Computed values

Task: estimate the HSE06 on r2SCAN geometries result for an O atom (bonded to 3 In and 1 Ga at 1.93 to 2.34 Å) in amorphous In-Ga oxide (In:Ga = 2:1) (defect-free, quenched sample 4) (remark: such values missed their lab check; a learned potential made the glass).
Answer: electric quadrupole coupling constant C_Q of the O-17 nucleus -1.07 MHz

Q: What does rev-vdW-DF2 give for CHF2* → CF2* + H* on Rh(100) (remark: not checked against measurements)?
A: The energy of reaction with all species adsorbed separately is -0.55 eV.

Q: What does DFT-HSE06 give for a silicon dangling bond with C_2O back-bonds near the interface of a SiO2 layer on 3C-SiC(001) (0.8 Å into the 3C-SiC from interface 1) (remark: one site in one model; this method missed its lab check)?
A: The isotropic 29Si hyperfine splitting constant of the atom bearing the most spin density, in the 0 charge state is -688.4 MHz.

Q: What does HSE06 on r2SCAN geometries give for an In atom (bonded to 6 O at 2.05 to 2.47 Å) in a-InZnO (In:Zn = 1:3) (undefected host, quenched structure no. 5) (remark: such values missed their lab check, which had only other elements; a learned potential made the glass)?
A: The ¹¹⁵In C_Q is -368 MHz.

Q: What does rev-vdW-DF2 give for CH3NC(CH3)NCH2* → CH3NC(CH3)NCH* + H* on Cu(111)?
A: The C-H bond length in the transition state (breaking bond) is 1.72 Å, the rigid-slab imaginary frequency at the first-order saddle point, given as a positive number is 992 cm-1, the net Bader charge of the adsorbate at the transition state is -0.65 e and the zero-point vibrational energy correction to the forward reaction barrier is -0.17 eV.

Q: What does DD-PBE0 on HSE06 geometries give for Na on Mg's site next to Na on Mg's site in MgO (Fm-3m) (charge 0, spin 1, about D2h symmetry, nucleus: O with 6 Mg at 2.11 to 2.20 Å, 2.65 Å from the atom with the most spin, mean of 2 alike) (remark: HSE06, which gave the structure, may spread the hole too far)?
A: The ¹⁷O Fermi contact term is -13.0 MHz, the anisotropic ¹⁷O hyperfine coupling constant b (A∥ = a + 2b) is -16.0 MHz, the eQV_zz/h at the ¹⁷O nucleus is -3.81 MHz and the atomic spin population (Voronoi partitioning) is 0.191 electrons.

Task: estimate the rev-vdW-DF2//r2SCAN+rVV10 result for the etch step F2(g) → 2 F (together on 1 Se) (F2 breaking its F-F bond) on monolayer MoSe2 (1.51 nm² cell) (remark: not checked against measurements).
Answer: product energy relative to the separated reactants -2.15 eV

Q: What does r2SCAN on HSE06 geometries give for a S substitutional on O in baddeleyite (ZrO2) (charge -1, spin 1/2, on the O site with 3 Zr at a mean 2.09 Å, about C1 symmetry, nucleus: Zr with 7 O at 2.06 to 2.30 Å, 5.63 Å from the atom with the most spin) (remark: hardly checked against measurements for such a metal; the orbital term is left out, and may be large; the isotropic part lacks core polarization; in a test radical the isotropic part was over 25% off the all-electron value)?
A: The axial hyperfine parameter b of ⁹¹Zr (defined by A∥ = a + 2b) is 0.35 MHz.

Q: What does DD-PBE0 on HSE06 geometries give for the S-W pair (S_O–W_Hf) in monoclinic HfO2 (charge -1, spin 3/2, on the O site with 3 Hf at a mean 2.08 Å, about C1 symmetry, nucleus: S with 1 W at 2.29 Å and 2 Hf at 2.40 to 2.49 Å, part of the defect, 2.29 Å from the atom with the most spin) (remark: the isotropic part lacks core polarization)?
A: The isotropic ³³S hyperfine constant is -3.66 MHz and the anisotropic ³³S hyperfine parameter b (A∥ = a + 2b) is -0.99 MHz.

Task: estimate the r2SCAN+rVV10 on rescaled rev-vdW-DF2 geometries result for a single Mg_Ru defect on a site 2.3 Å under the stepped (10-15) surface of Ru (remark: the same calculation in rev-vdW-DF2 missed its lab check on pure metals).
Answer: substitutional energy of Mg at the Ru site (μ_Mg and μ_Ru from the pure solids) 0.30 eV and solute segregation energy (zero at the corresponding site 3.9 Å deep, negative where this site is more stable) -0.18 eV

Q: What does PBE0-D3(BJ)/SMD//B3LYP-D4 give for the wet-etch step in which aqueous OH⁻ breaks the Ge-Si bond of the SiGe cluster model Ge(SiH3)(OH)2-SiH3 (2 additional explicit H₂O, etchant at 1 mol L⁻¹, alternative pathway (associative) rather than the lowest found) (remark: this method missed its lab check; ωB97M-V's barriers for Ge and SiGe are far above those from measured etch rates)?
A: The Gibbs free energy barrier at 25 °C (largest rise from the reactants or any preceding minimum) is 64.5 kJ mol⁻¹.

Task: estimate the HSE06 on r2SCAN geometries result for a metal with a share of the trapped electrons at interstitial H (charge -1; with two electrons trapped on metals) in amorphous form of InGaZnO4 (remark: such values missed their lab check, which had only other elements; a learned potential made the glass; some sites may ionize in a larger cell; some sites aren't minima in HSE06; most sites include a lasting rearrangement of the glass; most sites are probably less stable than at charge +1).
Answer: average absolute ¹¹⁵In quadrupole coupling constant C_Q over 68 sites occupied by In 287 MHz, lower end of the range of ¹¹⁵In C_Q magnitudes at 68 indium sites 131 MHz, ¹¹⁵In quadrupole coupling e²qQ/h (C_Q), largest magnitude among 68 sites occupied by In 507 MHz, site-to-site variation in the absolute ¹¹⁵In quadrupole coupling constant C_Q (1σ, 68 indium sites) 87 MHz and mean abs(C_Q) of ¹¹⁵In bonded to 3 O (19 sites) 325 MHz

Q: What does r2SCAN on r2SCAN+rVV10 geometries give for the reaction Si-CH3 + HBr → Si-Br + CH4 of one molecule with one Si-CH3 bond in organosilicate glass (SiCOH) with one methyl group to each Si (modelled as Si22C22O33H66) (at one 1.85 Å bond picked for a low product, with the attacked Si bonded to 2 O and 2 C, and the leaving C to 3 H and 1 Si at angles of 111°, 111° and 112° to the bond) (remark: not checked against measurements; the glass is a bond-switching model)?
A: The energy of the pre-reaction complex relative to the gas-phase molecule and the bare glass is -0.04 eV.

Q: What does rev-vdW-DF2 give for the band of the O-H stretch of weakly hydrogen-bonded OH2 bonded to Y (one mode per cell) at the reacting site after the step Y-O-H* + HfCl4 → Y-O-HfCl3* + HCl (earlier: YCp3 binds at O-H and loses Cp as CpH, then H2O replaces the grafted group's Cp with OH, releasing CpH (twice)) on OH-terminated α-cristobalite SiO2(101) with 4.9 single Si-OH groups per nm² (A_cell = 1.6 nm²) (remark: one OH had gained or lost an atom beforehand, which the equation doesn't show; the product may have lower forms)?
A: The avg. bond length (stretching bonds) is 0.984 Å.

Q: What does r2SCAN+rVV10 give for the reaction N-H* + Ga(NMe2)3 → N-Ga(NMe2)2* + HNMe2 (first ligand exchange) on (0001) surface of β-Si3N4 covered with NH2 (6.0 nm⁻²) and NH (6.0 nm⁻²) (lateral cell size 1.50 nm²)?
A: The E_HOMO (slab, vs. vacuum, before reaction) is -4.24 eV, the E_LUMO − E_vac of the slab before reaction is -0.55 eV and the Δμ_z per cell at the TS relative to the surface before reaction (z along the outward normal) is -0.23 e Å.

Task: estimate the rev-vdW-DF2 result for Al(N(CH3)2)F2 on an Al-terminated D0₂₃-ZrAl3(110) slab (remark: this method missed its lab check on binding energies).
Answer: harmonic Gibbs free energy of adsorption at 10 Pa and 200 °C -1.24 eV, harmonic Gibbs free energy of adsorption at 10 Pa and 300 °C -0.96 eV and harmonic Gibbs free energy of adsorption at 10 Pa and 400 °C -0.67 eV

Q: What does optB88-vdW//rev-vdW-DF2 give for H2O on CO-precovered Ir(111) (7.8 CO/nm²) (lateral cell area: 1.03 nm²) (remark: the same calculation in rev-vdW-DF2 missed its lab check on clean surfaces)?
A: The binding energy to the surface (negative if bound) is -0.33 eV.

Q: What does DFT-r2SCAN give for vacancy-mediated Zn diffusion in IrSi (Pnma) (Si-substitutional, in a pair with V_Si, axes chosen so that c > a > b)?
A: The q_Bader(Zn) at the transition state is 0.45 e, the μ(Zn) at the transition state is 0 μB, the relaxation volume ΔV_rel at the transition state is 0.3 Å3, the nearest zinc-silicon distance at the transition state is 2.37 Å and the nearest zinc-iridium distance at the transition state is 2.46 Å.

Q: What does r2SCAN+rVV10 give for the band of the C-H stretch of CH3 bonded to N (the 6th highest in wavenumber of 6 such; one mode per cell) at the reacting site after the step Hf(NMe2)4 → Hf(NMe2)3* + NMe2* on clean AlN(10-10) (A_cell = 0.9 nm²) (remark: not checked against measurements; the product may have lower forms)?
A: The infrared band strength per cell for out-of-plane polarisation is 39 km/mol.

Task: estimate the DFT-HSE06 result for near-interfacial nitrogen vacancy in the Al2O3/Al0.25Ga0.75N(0001) system (6.1 Å inside Al0.25Ga0.75N from its N-polar (000-1) interface with Al2O3 (interface 2), bonded to 1 Al and 3 Ga) (remark: one site in one model; this method missed its lab check).
Answer: vertical transition level relative to the valence band maximum of Al0.25Ga0.75N, q = 0 → -1 4.23 eV, energy gained by relaxing the defect in charge state -1 from the geometry of charge state 0 0.77 eV, vertical transition level relative to the valence band maximum of Al0.25Ga0.75N, q = -1 → 0 2.63 eV, energy gained by relaxing the defect in charge state 0 from the geometry of charge state -1 0.83 eV and 1D configuration coordinate offset ΔQ, charge states 0/-1 2.8 amu^½ Å

Q: What does rev-vdW-DF2 give for Se site substituted by NO in free-standing 2D 1T-PtSe2 (remark: depends on the cell's size; not checked against measurements)?
A: The formation energy when neutral (from N2 gas, O2 gas and solid Se) is 1.17 eV.

Task: estimate the LAK on r2SCAN geometries result for an In atom (bonded to 5 O; 3.75 Å from the defect) at interstitial H (charge -1; as a hydroxyl; nearest metals Ga at 2.5 Å, In at 2.7 Å, In at 2.9 Å, In at 2.9 Å and In at 3.0 Å) in a-In–Ga–Zn–O with cation ratio In:Ga:Zn = 3:2:1 (remark: such values missed their lab check, which had only other elements; a learned potential made the glass; it may ionize in a larger cell; metals trap two of the electrons, and in HSE06 such forms are almost never as stable as charge +1; includes a lasting rearrangement of the glass).
Answer: ¹¹⁵In C_Q -247 MHz

Task: estimate the DFT-r2SCAN result for a free-standing 0.22 nm thick (0001) film of Re (P63/mmc) (1 atomic layer) (remark: this method missed its lab check on elements' work functions; the relaxation wasn't fully converged; magnetic here, unlike the bulk, perhaps spuriously).
Answer: work function 5.57 eV

Q: What does ωB97M-V//ωB97X-D3(BJ) give for the gas-phase ion-pair formation e⁻ + MgCl(NiPr2) → MgCl⁻ + NiPr2⁺ (rearranged) + e⁻ (remark: not checked against measurements)?
A: The minimum energy thermochemically required for the reaction at 0 K is 6.10 eV.